According to DFT-r2SCAN, YMnZn11 (space group C2/m) has an elastic constant (C46) of -1.7 GPa.
At the DFT-r2SCAN level, GaPtPd2 (space group P4/mmm) shows a unscreened plasma energy of free electrons of 4.91 eV, a least unscreened plasma energy over polarisations of 4.84 eV, a plasmonic quality −ε1/ε2 at 633 nm of 0.07, a sunlight absorbed by an opaque piece of 38 %, a daylight through a 10 nm film of 13 % and a width of hyperbolic range of 0.00 eV.
According to DFT-r2SCAN, SnGaSc (space group Cmcm) has an electrons per atom (filled shells, Sc 3d) of 2.0, a band centre from the Fermi level (filled shells, Sc 3d) of -1.74 eV, an electrons per atom (filled shells, Ga 4s) of 1.2, a band centre from the Fermi level (filled shells, Ga 4s) of -5.71 eV, an electrons per atom (filled shells, Ga 4p) of 2.1 and a band centre from the Fermi level (filled shells, Ga 4p) of -3.09 eV.
At the DFT-r2SCAN level, Cs2ReF6 (cesium hexafluororhenate(IV)) (space group P-3m1) shows a field gradient Vzz (Cs) of 0.34 ×10²¹ V/m², a field gradient's asymmetry (Cs) of 0.01, a quadrupole coupling size (Cs) of 0.028 MHz, a highest NQR line (Cs) of 0.006 MHz, a field gradient Vzz (Re) of 5.50 ×10²¹ V/m² and a field gradient's asymmetry (Re) of 0.00.